Relaxed structures from a DFT study of Cd on Ga's site at the Ga core of the 90° Shockley partial in GaAs (F-43m)

They can include metastable forms and reference structures, such as a clean host or a free molecule. Learned potentials proposed many of the starting structures, and made any amorphous part.

The defect in the dipole's cell (As288CdGa287, charge +3), relaxed in r2SCAN:
576
Lattice="19.6274 -19.6999 0.0151 21.968 19.6999 -0.0305 0 0 16.0337" pbc="T T T"
As 20.436 -16.829 0.027
Ga 22.715 -15.987 0.036
As 15.682 -13.545 0.018
As 22.618 -13.534 0.019
Ga 18.001 -12.723 0.017
Ga 24.889 -12.662 0.015
As 10.981 -10.272 0.028
As 24.874 -10.223 0.002
Ga 13.314 -9.443 0.005
Ga 29.507 -6.187 0.009
Ga 8.627 -6.119 0.028
As 29.566 -3.733 0.003
As 8.574 -3.638 0.038
Ga 3.83 -2.873 0.034
Ga 1.128 0.417 0.044
As 35.45 2.817 0.008
As 7.618 2.93 0.013
Ga 37.762 3.699 -0.003
As 30.597 6.095 0.031
As 16.681 6.161 -0.014
As 23.575 6.164 -0.012
Ga 32.937 6.938 0.004
Ga 25.91 6.976 -0.002
As 19.018 9.428 -0.006
As 25.953 9.44 -0.001
Ga 14.436 10.222 0.018
Ga 21.32 10.259 -0.01
Ga 28.282 10.259 0.015
As 21.289 12.715 -0.009
As 28.272 12.733 0.004
Ga 16.699 13.469 -0.013
Ga 23.594 13.538 -0.007
As 23.493 15.995 -0.011
Ga 18.865 16.797 -0.015
As 3.485 -0.42 0.118
Ga 8.002 0.494 0.128
Ga 30.583 3.611 0.082
As 14.412 12.655 0.062
Ga 31.88 -3.013 0.211
As 32.44 -0.626 0.726
As 34.734 -0.619 1.744
As 12.259 -3.623 1.911
As 28.786 -0.472 1.936
As 15.001 -0.428 1.923
As 21.969 -0.416 1.938
Ga 17.341 0.404 1.928
Ga 24.324 0.43 1.906
Ga 11.061 0.707 1.867
As 16.989 -16.825 2.022
Ga 19.289 -15.99 2.031
As 19.171 -13.54 2.02
As 26.037 -13.484 2.005
Ga 14.471 -12.765 2.023
Ga 21.469 -12.712 2.02
As 14.468 -10.282 2.015
As 21.437 -10.259 2.006
As 28.298 -10.221 1.989
Ga 16.803 -9.458 2.007
Ga 30.611 -9.482 1.994
Ga 9.815 -9.421 2.036
Ga 23.733 -9.423 2.006
As 30.608 -7.062 2
As 16.847 -6.991 1.996
As 23.766 -6.973 1.994
As 9.832 -6.925 2.029
Ga 19.18 -6.168 1.993
Ga 26.068 -6.157 1.993
Ga 12.18 -6.11 1.968
As 5.056 -3.668 2.04
As 19.305 -3.706 1.98
As 26.163 -3.705 1.983
Ga 35.116 -3.037 2.008
Ga 14.677 -2.85 1.977
Ga 21.642 -2.864 1.976
Ga 28.47 -2.926 2.002
Ga 39.295 0.426 1.987
As 4.24 2.875 2.022
As 17.667 2.853 1.958
As 24.624 2.875 1.97
As 10.9 3.09 1.978
Ga 34.157 3.56 2.012
Ga 19.989 3.692 1.97
Ga 27.001 3.668 1.988
Ga 6.472 3.784 2.004
Ga 13.224 3.843 1.958
As 20.112 6.147 1.984
As 27.081 6.135 1.995
As 34.1 6.059 2
As 13.248 6.257 2
Ga 29.432 6.93 2.041
Ga 15.566 6.99 1.99
Ga 22.427 6.985 1.99
Ga 8.68 7.059 1.957
As 15.58 9.423 2.015
As 22.473 9.443 1.995
As 29.461 9.418 2.019
Ga 17.874 10.243 1.998
Ga 24.791 10.268 2
As 17.841 12.688 2.003
As 24.775 12.732 1.999
Ga 20.128 13.522 1.996
Ga 27.095 13.564 2.009
As 20.023 15.975 1.989
Ga 22.304 16.812 1.991
As 21.993 19.269 2.01
Ga 32.897 -6.294 2.109
Ga 7.378 -2.802 2.072
Ga 4.689 0.437 2.093
As 31.706 2.768 2.136
As 32.861 -3.867 2.237
As 7.12 -0.333 2.247
Ga 31.033 0.395 2.447
As 11.762 -0.426 3.879
As 18.494 -0.425 3.933
As 38.094 -0.435 3.925
Ga 14.075 0.444 3.941
Ga 27.64 0.407 3.89
Ga 35.705 0.409 3.884
As 14.281 2.893 3.943
As 20.447 -16.831 4.033
Ga 22.728 -15.991 4.043
As 15.677 -13.556 4.022
As 22.616 -13.543 4.025
Ga 17.998 -12.731 4.02
Ga 24.895 -12.702 4.023
As 10.981 -10.283 4.033
As 17.973 -10.273 4.009
As 24.86 -10.261 4.009
Ga 27.149 -9.451 3.998
Ga 13.306 -9.426 4.015
Ga 20.287 -9.447 4.008
As 20.328 -6.989 3.995
As 27.155 -7.024 3.997
As 13.334 -6.937 3.998
Ga 29.467 -6.321 4.004
Ga 15.693 -6.167 4.002
Ga 22.638 -6.152 3.995
Ga 8.671 -6.051 4.04
As 29.462 -3.91 3.991
As 36.249 -3.767 4.031
As 15.8 -3.705 3.99
As 22.757 -3.697 3.981
Ga 3.813 -2.88 4.034
Ga 11.14 -2.851 3.95
Ga 18.169 -2.876 3.982
Ga 25.071 -2.867 3.982
As 25.336 -0.416 3.951
Ga 1.168 0.42 4.019
Ga 20.855 0.421 3.951
As 28.141 2.828 4.015
As 35.42 2.849 4
As 21.128 2.87 3.97
As 7.549 3.011 4.035
Ga 16.59 3.703 3.965
Ga 23.471 3.704 3.975
Ga 37.758 3.688 3.987
Ga 9.779 3.918 4.013
As 16.677 6.15 3.992
As 23.584 6.163 3.988
As 9.82 6.319 3.968
Ga 32.938 6.923 4.013
Ga 18.983 6.97 3.987
Ga 25.92 6.981 3.996
Ga 12.124 7.061 3.996
As 19.015 9.418 3.997
As 12.127 9.476 4.004
As 25.966 9.45 4.001
Ga 14.443 10.208 4.027
Ga 21.316 10.254 3.999
Ga 28.299 10.281 4.015
As 21.285 12.708 4
As 28.306 12.767 4.009
Ga 16.699 13.485 4.014
Ga 23.588 13.532 4.001
As 23.482 15.988 3.996
Ga 18.866 16.814 3.985
As 8.685 -3.535 4.054
As 3.512 -0.419 4.06
Ga 30.567 3.603 4.131
As 30.592 6.088 4.074
As 14.43 12.632 4.072
Ga 31.673 -3.039 4.239
Ga 8.067 0.635 4.373
As 31.154 -0.637 4.767
Ga 10.298 0.707 5.442
As 28.848 -0.617 5.75
As 34.789 -0.484 5.931
Ga 39.27 0.414 5.939
As 10.919 3.014 5.943
Ga 13.201 3.781 5.912
As 16.966 -16.834 6.025
Ga 19.275 -16.005 6.033
As 19.162 -13.553 6.026
As 26.032 -13.482 6.044
Ga 14.509 -12.725 6.028
Ga 21.462 -12.724 6.028
As 14.488 -10.258 6.014
As 21.43 -10.27 6.015
As 28.297 -10.214 6.009
Ga 16.82 -9.453 6.014
Ga 30.606 -9.461 6.027
Ga 9.817 -9.425 6.038
Ga 23.726 -9.436 6.01
As 16.862 -6.994 5.998
As 23.755 -6.988 6.001
As 30.605 -7.037 6.032
As 9.832 -6.928 6.04
Ga 19.19 -6.167 5.997
Ga 26.056 -6.187 6.001
Ga 12.177 -6.105 6.019
As 5.016 -3.707 6.035
As 19.319 -3.706 5.978
As 26.126 -3.745 5.995
As 12.232 -3.605 6.029
Ga 28.426 -3.019 5.975
Ga 14.656 -2.9 6.013
Ga 21.653 -2.863 5.985
Ga 35.09 -2.946 6.018
Ga 7.322 -2.84 6.047
As 15.074 -0.443 5.961
As 21.953 -0.414 5.969
Ga 17.454 0.419 5.966
Ga 24.285 0.442 5.97
As 4.225 2.879 6.044
As 17.688 2.868 5.976
As 24.603 2.884 5.989
Ga 20.017 3.699 5.981
Ga 26.967 3.695 5.991
Ga 34.237 3.677 6.042
As 34.154 6.138 6.016
As 13.253 6.208 5.979
As 20.118 6.152 5.992
As 27.069 6.155 6.008
Ga 15.56 6.982 5.994
Ga 22.435 6.98 5.994
Ga 8.676 7.063 5.988
As 15.578 9.416 6.028
As 22.471 9.436 6.002
As 29.455 9.436 6.027
Ga 17.877 10.228 6.002
Ga 24.788 10.253 6.006
As 17.85 12.671 6.006
As 24.761 12.713 6.005
Ga 20.129 13.529 6.002
Ga 27.077 13.534 6.009
As 20.023 15.986 5.993
Ga 22.306 16.822 5.999
As 22.005 19.281 5.983
Ga 32.905 -6.283 6.086
Ga 4.512 0.426 6.117
Ga 6.465 3.783 6.052
Ga 29.416 6.958 6.05
As 32.874 -3.852 6.168
As 6.816 -0.416 6.182
As 31.907 2.817 6.151
Ga 32.558 0.438 6.458
As 10.429 -0.351 7.76
As 25.494 -0.415 7.912
Ga 27.893 0.42 7.883
Ga 35.946 0.383 7.887
Ga 9.816 3.851 7.94
As 20.431 -16.831 8.044
As 15.683 -13.549 8.035
As 22.615 -13.536 8.036
Ga 18.003 -12.731 8.033
Ga 24.886 -12.662 8.032
As 10.981 -10.275 8.045
As 17.976 -10.275 8.02
As 24.872 -10.223 8.019
Ga 13.315 -9.45 8.022
Ga 20.289 -9.444 8.018
Ga 27.166 -9.401 8.009
As 13.357 -6.972 8.002
As 20.33 -6.985 8.005
As 27.197 -6.962 8.01
Ga 15.709 -6.187 8.003
Ga 22.643 -6.151 8.005
Ga 29.504 -6.181 8.026
Ga 8.613 -6.132 8.045
As 36.241 -3.794 8.005
As 15.842 -3.722 7.986
As 22.766 -3.691 7.992
As 29.565 -3.728 8.019
Ga 3.822 -2.875 8.05
Ga 18.203 -2.888 7.988
Ga 25.084 -2.855 7.993
Ga 10.865 -2.816 7.97
As 18.534 -0.438 7.97
As 38.249 -0.441 7.979
Ga 20.862 0.424 7.973
Ga 14.42 0.66 7.957
As 35.45 2.816 8.025
As 7.616 2.898 8.03
As 21.133 2.872 7.989
As 28.176 2.857 7.974
As 14.28 3.034 7.975
Ga 23.47 3.712 7.994
Ga 37.762 3.696 8.014
Ga 16.637 3.751 7.985
As 30.597 6.094 8.048
As 16.69 6.183 8.002
As 23.578 6.165 8.004
As 9.825 6.264 7.978
Ga 32.937 6.936 8.021
Ga 12.13 7.008 7.986
Ga 19 6.986 8
Ga 25.912 6.975 8.014
As 12.134 9.43 7.999
As 19.019 9.432 8.011
As 25.951 9.437 8.016
Ga 14.434 10.218 8.034
Ga 21.322 10.26 8.007
Ga 28.279 10.252 8.032
As 21.288 12.715 8.008
As 28.262 12.724 8.021
Ga 16.699 13.467 8.004
Ga 23.592 13.536 8.01
As 23.488 15.993 8.006
Ga 18.865 16.795 8.002
Ga 22.71 -15.989 8.052
As 8.539 -3.657 8.055
As 3.474 -0.422 8.135
Ga 1.122 0.414 8.061
Ga 7.989 0.439 8.142
Ga 30.583 3.611 8.099
As 14.411 12.652 8.079
Ga 31.88 -3.011 8.229
As 32.44 -0.625 8.743
As 34.735 -0.62 9.761
Ga 11.043 0.692 9.822
As 12.234 -3.62 9.912
Ga 24.332 0.431 9.927
As 16.988 -16.826 10.04
Ga 19.288 -15.992 10.049
As 19.171 -13.543 10.039
As 26.034 -13.49 10.02
Ga 14.471 -12.769 10.039
Ga 21.469 -12.714 10.038
As 14.469 -10.288 10.031
As 21.437 -10.261 10.024
As 28.296 -10.22 10.005
Ga 16.807 -9.472 10.022
Ga 30.608 -9.479 10.006
Ga 23.733 -9.422 10.024
As 30.606 -7.06 10.013
As 16.856 -7.008 10.009
As 23.767 -6.973 10.012
As 9.827 -6.928 10.044
Ga 19.186 -6.174 10.009
Ga 26.068 -6.156 10.011
Ga 12.175 -6.114 9.98
As 19.318 -3.711 9.999
As 26.163 -3.704 10.002
Ga 35.116 -3.037 10.025
Ga 14.657 -2.899 9.954
Ga 21.653 -2.864 9.993
Ga 28.47 -2.924 10.02
As 28.785 -0.47 9.954
As 15.093 -0.441 9.955
As 21.979 -0.416 9.964
Ga 17.46 0.422 9.969
Ga 39.296 0.425 10.006
As 4.235 2.873 10.038
As 17.691 2.87 9.991
As 24.626 2.876 9.99
As 10.89 3.075 9.986
Ga 34.156 3.559 10.029
Ga 20.016 3.703 9.993
Ga 27.003 3.669 10.006
Ga 6.471 3.775 10.008
Ga 13.209 3.804 10.036
As 27.082 6.135 10.014
As 34.1 6.058 10.017
As 13.253 6.226 10.002
As 20.119 6.154 10.005
Ga 15.566 6.985 10.016
Ga 22.434 6.988 10.009
Ga 8.672 7.061 9.973
As 15.578 9.418 10.032
As 22.473 9.445 10.013
As 29.46 9.417 10.036
Ga 17.873 10.239 10.017
Ga 24.791 10.267 10.018
As 17.839 12.685 10.02
As 24.772 12.73 10.017
Ga 20.127 13.521 10.014
Ga 27.09 13.56 10.027
As 20.021 15.974 10.007
Ga 22.303 16.812 10.01
As 21.994 19.269 10.032
Ga 9.815 -9.423 10.053
Ga 32.896 -6.294 10.126
As 5.044 -3.673 10.058
Ga 7.361 -2.804 10.094
Ga 4.671 0.434 10.115
Ga 29.432 6.929 10.059
As 31.705 2.768 10.153
As 32.861 -3.867 10.253
As 7.081 -0.339 10.266
Ga 31.032 0.395 10.465
As 11.766 -0.422 11.835
As 38.094 -0.435 11.944
Ga 27.64 0.407 11.91
Ga 35.705 0.409 11.901
As 15.677 -13.556 12.04
As 22.616 -13.543 12.044
Ga 17.998 -12.731 12.039
Ga 24.895 -12.703 12.037
As 17.972 -10.274 12.03
As 24.86 -10.262 12.025
Ga 27.149 -9.451 12.015
Ga 13.306 -9.427 12.028
Ga 20.287 -9.447 12.026
As 20.328 -6.989 12.015
As 27.155 -7.024 12.014
As 13.334 -6.938 12.008
Ga 29.467 -6.322 12.02
Ga 15.694 -6.171 12
Ga 22.638 -6.152 12.013
As 29.461 -3.91 12.008
As 36.249 -3.768 12.048
As 15.802 -3.711 11.977
As 22.757 -3.697 12.002
Ga 18.17 -2.878 11.991
Ga 25.071 -2.867 12.002
Ga 11.144 -2.848 11.97
As 18.5 -0.426 12
As 25.336 -0.416 11.974
Ga 1.169 0.42 12.045
Ga 14.075 0.444 11.963
Ga 20.859 0.421 11.978
As 28.141 2.828 12.034
As 35.42 2.849 12.017
As 14.283 2.892 11.999
As 21.129 2.87 11.998
As 7.549 3.011 12.045
Ga 16.591 3.703 12.002
Ga 23.471 3.704 11.996
Ga 37.758 3.688 12.005
Ga 9.78 3.917 12.031
As 16.677 6.15 12.015
As 23.585 6.163 12.008
As 9.82 6.318 11.979
Ga 32.938 6.923 12.03
Ga 18.984 6.97 12.01
Ga 25.92 6.981 12.015
Ga 12.124 7.061 11.997
As 19.015 9.418 12.016
As 12.127 9.476 12.008
As 25.966 9.45 12.018
Ga 14.443 10.208 12.044
Ga 21.316 10.254 12.018
Ga 28.299 10.281 12.032
As 21.285 12.709 12.018
As 28.307 12.768 12.025
Ga 16.698 13.484 12.032
Ga 23.588 13.532 12.019
As 23.482 15.988 12.016
Ga 18.866 16.814 12.003
As 20.447 -16.831 12.052
Ga 22.728 -15.991 12.058
As 10.981 -10.283 12.05
Ga 8.672 -6.051 12.057
As 8.687 -3.535 12.065
Ga 3.813 -2.879 12.056
As 3.514 -0.418 12.091
Ga 30.567 3.603 12.149
As 30.592 6.087 12.092
As 14.429 12.632 12.088
Ga 31.672 -3.039 12.256
Ga 8.064 0.633 12.37
As 31.154 -0.637 12.784
Ga 10.311 0.724 13.409
As 28.848 -0.619 13.768
As 34.789 -0.484 13.948
As 16.967 -16.833 14.043
As 19.162 -13.55 14.046
Ga 14.509 -12.722 14.044
Ga 21.462 -12.723 14.046
As 14.486 -10.254 14.031
As 21.43 -10.269 14.033
As 28.3 -10.216 14.025
Ga 30.609 -9.464 14.039
Ga 16.816 -9.442 14.03
Ga 23.726 -9.436 14.027
As 16.853 -6.98 14.012
As 23.754 -6.989 14.019
As 30.607 -7.039 14.046
Ga 19.185 -6.162 14.013
Ga 26.055 -6.188 14.019
Ga 12.182 -6.102 14.031
As 19.307 -3.703 13.998
As 26.125 -3.746 14.014
As 12.257 -3.609 14.031
Ga 28.426 -3.022 13.993
Ga 14.679 -2.864 13.988
Ga 21.643 -2.863 14.003
Ga 35.09 -2.946 14.035
As 15.01 -0.443 13.972
As 21.946 -0.414 13.997
Ga 17.35 0.405 14.004
Ga 24.279 0.441 13.992
Ga 39.269 0.415 13.958
As 17.667 2.854 14.01
As 24.601 2.883 14.009
As 10.935 3.022 13.952
Ga 19.993 3.69 14.004
Ga 26.965 3.695 14.009
Ga 13.221 3.82 13.99
As 20.112 6.146 14.013
As 34.155 6.139 14.033
As 13.248 6.239 13.981
As 27.069 6.155 14.027
Ga 15.561 6.987 14.021
Ga 22.429 6.977 14.013
Ga 8.683 7.061 14.005
As 15.581 9.42 14.045
As 22.47 9.434 14.02
As 29.455 9.437 14.044
Ga 17.878 10.231 14.021
Ga 24.788 10.255 14.023
As 17.851 12.673 14.023
As 24.765 12.716 14.022
Ga 20.13 13.531 14.02
Ga 27.082 13.538 14.027
As 20.024 15.987 14.011
Ga 22.307 16.822 14.018
As 22.004 19.281 14.004
Ga 19.276 -16.003 14.051
As 26.035 -13.478 14.059
Ga 9.817 -9.423 14.055
As 9.836 -6.927 14.055
Ga 32.905 -6.283 14.103
As 5.028 -3.701 14.053
Ga 7.341 -2.842 14.068
Ga 4.532 0.43 14.141
As 4.23 2.881 14.061
Ga 34.237 3.677 14.059
Ga 6.466 3.791 14.058
Ga 29.416 6.959 14.068
As 32.874 -3.852 14.184
As 6.854 -0.413 14.21
As 31.908 2.817 14.168
Ga 32.558 0.438 14.475
As 10.624 -0.337 15.768
As 25.493 -0.416 15.93
Ga 27.892 0.419 15.9
Ga 35.945 0.385 15.904
Cd 13.551 0.458 15.928
As 17.971 -10.264 16.037
Ga 20.287 -9.44 16.035
Ga 27.17 -9.404 16.026
As 13.358 -6.966 16.019
As 20.324 -6.981 16.022
As 27.198 -6.965 16.027
Ga 15.704 -6.159 16.02
Ga 22.639 -6.15 16.022
As 36.241 -3.793 16.022
As 15.818 -3.698 16.004
As 22.76 -3.691 16.009
Ga 18.177 -2.881 16.004
Ga 25.079 -2.856 16.01
Ga 10.922 -2.821 15.991
As 18.49 -0.433 15.988
As 38.247 -0.44 15.996
Ga 20.822 0.422 15.991
As 21.122 2.867 16.006
As 28.176 2.856 15.99
As 14.242 2.984 15.995
Ga 16.553 3.718 16.003
Ga 23.46 3.711 16.011
Ga 9.834 3.85 15.955
As 9.835 6.265 15.995
Ga 12.138 7.02 16.003
Ga 18.983 6.98 16.017
As 12.134 9.44 16.016
